Q: What does r2SCAN give for intermetallic SrCa2Ag3 (P4/mmm, No. 123)?
A: The 400–700 nm absorption cross section per volume of a sphere in water in the small-particle limit is 39 μm²/μm³ and the 700–1350 nm absorption cross section per volume of a sphere in water in the small-particle limit is 10 μm²/μm³.

Task: estimate the r2SCAN result for intermetallic Ag2Ga10Sn (Fmmm, No. 69).
Answer: 400–700 nm absorption cross section per volume of a sphere in water in the small-particle limit 4.3 μm²/μm³ and 700–1350 nm absorption cross section per volume of a sphere in water in the small-particle limit 1.1 μm²/μm³

Task: estimate the r2SCAN result for intermetallic NiZnSn (P4/nmm, No. 129).
Answer: 400–700 nm absorption cross section per volume of a sphere in water in the small-particle limit 14 μm²/μm³ and 700–1350 nm absorption cross section per volume of a sphere in water in the small-particle limit 7.1 μm²/μm³

Task: estimate the r2SCAN result for the lanthanum sulfide La3S5 (P6_3/mcm, No. 193).
Answer: 400–700 nm absorption cross section per volume of a sphere in water in the small-particle limit 2.6 μm²/μm³ and 700–1350 nm absorption cross section per volume of a sphere in water in the small-particle limit 11 μm²/μm³

Q: What does r2SCAN give for intermetallic YNiAl4 (Cmcm, No. 63)?
A: The 400–700 nm absorption cross section per volume of a sphere in water in the small-particle limit is 12 μm²/μm³ and the 700–1350 nm absorption cross section per volume of a sphere in water in the small-particle limit is 4.8 μm²/μm³.

Q: What does r2SCAN give for TaNi2 (I4/mmm)?
A: The 400–700 nm absorption cross section per volume of a sphere in water in the small-particle limit is 5.7 μm²/μm³ and the 700–1350 nm absorption cross section per volume of a sphere in water in the small-particle limit is 3.8 μm²/μm³.

Task: estimate the r²SCAN+rVV10 result for the nickel palladium selenide NiPd3Se8 (C2/m, No. 12).
Answer: 400–700 nm absorption cross section per volume of a sphere in water in the small-particle limit 15 μm²/μm³ and 700–1350 nm absorption cross section per volume of a sphere in water in the small-particle limit 4.0 μm²/μm³

Task: estimate the r2SCAN result for intermetallic SrZnGaAl2 (I4mm, No. 107).
Answer: 400–700 nm absorption cross section per volume of a sphere in water in the small-particle limit 10 μm²/μm³ and 700–1350 nm absorption cross section per volume of a sphere in water in the small-particle limit 5.8 μm²/μm³

Task: estimate the r²SCAN+rVV10 result for TeSeF (P-1).
Answer: 400–700 nm absorption cross section per volume of a sphere in water in the small-particle limit 14 μm²/μm³ and 700–1350 nm absorption cross section per volume of a sphere in water in the small-particle limit 3.0 μm²/μm³

Q: What does r2SCAN give for ordered YAu2In0.5Ga1.5 (P-4m2, No. 115)?
A: The 400–700 nm absorption cross section per volume of a sphere in water in the small-particle limit is 20 μm²/μm³ and the 700–1350 nm absorption cross section per volume of a sphere in water in the small-particle limit is 5.9 μm²/μm³.

Q: What does r2SCAN give for intermetallic Y5AuZn4 (P4/mmm, No. 123)?
A: The 400–700 nm absorption cross section per volume of a sphere in water in the small-particle limit is 18 μm²/μm³ and the 700–1350 nm absorption cross section per volume of a sphere in water in the small-particle limit is 7.2 μm²/μm³.

Task: estimate the r2SCAN result for intermetallic Ti2VAl (P4/mmm, No. 123).
Answer: 400–700 nm absorption cross section per volume of a sphere in water in the small-particle limit 11 μm²/μm³ and 700–1350 nm absorption cross section per volume of a sphere in water in the small-particle limit 4.3 μm²/μm³

Q: What does r2SCAN give for Mg6Au5Ge (Cmmm)?
A: The 400–700 nm absorption cross section per volume of a sphere in water in the small-particle limit is 8.1 μm²/μm³ and the 700–1350 nm absorption cross section per volume of a sphere in water in the small-particle limit is 1.5 μm²/μm³.

Q: What does r2SCAN give for Hf2Ga2Al (C2/m)?
A: The 400–700 nm absorption cross section per volume of a sphere in water in the small-particle limit is 12 μm²/μm³ and the 700–1350 nm absorption cross section per volume of a sphere in water in the small-particle limit is 5.2 μm²/μm³.

Task: estimate the r²SCAN+rVV10 result for CaLaBr4 (C2/c).
Answer: 400–700 nm absorption cross section per volume of a sphere in water in the small-particle limit 10 μm²/μm³ and 700–1350 nm absorption cross section per volume of a sphere in water in the small-particle limit 7.2 μm²/μm³

Task: estimate the r2SCAN result for intermetallic Pd2In2Bi (P4/mbm, No. 127).
Answer: 400–700 nm absorption cross section per volume of a sphere in water in the small-particle limit 15 μm²/μm³ and 700–1350 nm absorption cross section per volume of a sphere in water in the small-particle limit 2.9 μm²/μm³